formula  space group  case  method  remark  result
amorphous SiO2 with 4.1 OH per nm²  -  reaction O-H* + SiH3(NiPr2) → O-SiH3* + HNiPr2 (first ligand exchange), 1.45 nm² cell  r2SCAN+rVV10  this method missed its lab check on barriers; one patch of a glass that a learned potential made; the reference surface relaxed to a lower form  activation barrier from the adsorbed state 0.21 eV; ETS − E(separated reactants) -0.89 eV; activation energy of the reverse reaction starting from the adsorbed products 0.32 eV; overall activation energy, largest rise from any state to a later one, with desorption included 0.51 eV
amorphous InGaZnO4  -  Zn atom (bonded to 5 O; to 4 O without the defect; 3.97 Å from the defect) at an O vacancy (charge +2; the missing O was bonded to 3 In; nearest metals In at 2.1 Å, In at 2.2 Å, In at 2.2 Å, Zn at 3.0 Å and In at 3.2 Å)  r2SCAN  not checked against measurements; a learned potential made the glass; without the cell's charged background, about 0.2 eV higher per unit of positive charge; with the core hole its sign may differ  initial-state zinc 1s core-electron binding energy minus its mean value in the film without defects 0.18 eV; Zn 1s BE shift (initial state only, same atom, defective minus pristine) -0.20 eV
monoclinic HfO2  P21/c  N on O's site next to Si on Hf's site, charge -1, at a 4-fold site of O, C1 symmetry, local vibrational mode: the highest of 2, mainly a stretch of O-Si  PBEsol at r2SCAN's lattice  its lab check passed, but had no case like this  harmonic wavenumber ν̃ 842 cm-1
*CH3CH2CH → *CH3CH2C + *H over Ru(10-11)  -  -  RPBE//rev-vdW-DF2  -  activation energy (Ea) relative to the adsorbed reactant state 0.26 eV